r2SCAN, from the optical spectrum run on orthorhombic TiHO in No. 59 finished: Drude plasma frequency = 4.57 eV
r2SCAN run on Cs3HgCl5 in I4/mcm finished: mean atomic volume = 36.3 Å³/atom
r2SCAN+rVV10 run on triclinic K5V3F20 in No. 2 finished: theoretical bandgap energy = 1.78 eV
G0W0 with the Bethe-Salpeter equation (from r2SCAN) run on trigonal ordered BiBr1.5Cl1.5 in No. 147 finished: theoretical optical band gap (G0W0-BSE) = 4.23 eV, lowest G₀W₀-BSE excitation energy at Q = 0 = 4.26 eV, theoretical Eb of the optical-gap exciton = 0.53 eV
r2SCAN with spin-orbit coupling run on monoclinic Ag3TeI in No. 9 finished: αR (VBM, r2SCAN) = 1.85 eV Å, valley splitting at the valence band maximum (r2SCAN) = 0.000 meV
r2SCAN run on cubic CsKMg2F6 in No. 221 finished: mass per unit volume = 4.05 g/cm^3, energy above the lowest-energy combination of other phases = 32 meV/atom, cohesion energy = 4.53 eV per atom
r2SCAN run on hexagonal Ba2CaCl6 in No. 189 (remark: without LO-TO splitting) finished: highest optical phonon frequency at Γ = 237 cm-1
DD-r2SCANH with spin-orbit coupling run on rhombohedral Li6AgBiO6 in No. 166 finished: difference between the lowest direct and fundamental band gaps (E_dir − Eg) in DD-r2SCANH = 0.22 eV
r2SCAN+rVV10 with independent particles and G0W0's gap, at long wavelengths run on orthorhombic NaBa3SnSb in No. 31, gap: G0W0, wavelength: 1064, thickness: 500 finished: n(0) (IPA) = 3.43, static birefringence Δn (IPA) = 0.212
r2SCAN run on SiB4P3 in P-43m finished: E_form = -0.24 eV per atom
r2SCAN run on trigonal Cd2ZnGe3O9 in No. 147 finished: me* = 0.25 m₀
r2SCAN run on hexagonal NaMgBi in No. 189 finished: E_form = -0.46 eV per atom
r2SCAN+rVV10, for the best-conducting or the mean polarisation run on hexagonal Sr3Pd3GeP2 in No. 187 finished: lowest plasmon energy for the electric field along the most conductive direction or averaged over directions = 13.04 eV
PBEsol run on tetragonal CsZn2Sb2 in No. 139 finished: minimum eigenvalue of the electron-phonon resistivity tensor ρe-ph at room temperature = 27.68 uOhm cm, ratio of the largest to the smallest principal resistivity = 58.34, phonon-limited electrical resistivity at 77 K from the Ziman formula = 9.57 uOhm cm, temperature coefficient of the phonon-limited resistivity at room temperature = 0.34 % per K, electron mean free time in the Drude model at room temperature = 7.8 fs, PBEsol plasma energy = 3.91 eV
r2SCAN, from the Fermi surface run on ZrGa in I41/amd finished: average plasma frequency = 3.25 eV
HSE06+D3 run on orthorhombic Rb2Te in No. 62 finished: E_form = -1.16 eV per atom